At the SOGGA level, SbNiH6 (R-3) (at 3 GPa) shows a density of states N(E) averaged over approximately EF ± 0.2 eV of 0.175 states/eV per atom.

According to rSCAN, La2RuAlO6 (R-3, no. 148) has a density of states N(E) averaged over approximately EF ± 0.2 eV of 0.430 states/eV per atom, a spin polarization near EF of -99.77 % and a largest on-site spin moment of 0.756 μB.

According to optB86b-vdW, LaCoSn6 (P4/mmm, no. 123) (under 1 GPa) has a density of states N(E) averaged over approximately EF ± 0.2 eV of 0.793 states/eV per atom.

According to BLYP, CdLaAu2Zn2 (P-3m1, no. 164) (ε_[11-20] = +0.75%, uniaxial) has a density of states N(E) averaged over approximately EF ± 0.2 eV of 0.540 states/eV per atom.

At the DFT (PBEsol) level, Co2CuAl3 (P4/mmm) (+0.75% biaxial strain in the (100) plane) shows a density of states N(E) averaged over approximately EF ± 0.2 eV of 0.414 states/eV per atom, an E(ε) − E(0) of 1.150 meV per atom and an avg. in-plane stress (+ = tension) of 2.012 GPa.

At the rVV10 level, In2AlSb3 (I4/mmm, no. 139) shows a density of states N(E) averaged over approximately EF ± 0.2 eV of 0.606 states/eV per atom.

At the rVV10 level, Ta2MoSe4Te2 (P3m1, no. 156) shows a density of states N(E) averaged over approximately EF ± 0.2 eV of 0.741 states/eV per atom.

According to N12, ZrAgGe (P4/nmm, no. 129) has a density of states N(E) averaged over approximately EF ± 0.2 eV of 0.381 states/eV per atom.